Calculated properties

Calculations on Si3Ge in P-4m2 with PET-OMat-S (machine-learned potential) yield a mean atomic volume of 21.1 A^3/atom.

Calculations on the HfZrCN(11-20) surface in P3m1 (8.0 Å thick layer) with PBE yield a DOS near EF (about ±0.2 eV) of 0.506 states/eV per atom.